Task: estimate the r2SCAN result for diffusion of the N self-interstitial along the (11-22) twin boundary in WC-type TaN (remark: not checked against measurements).
Answer: E_segr vs the same defect in bulk TaN (<0 = bound) -5.29 eV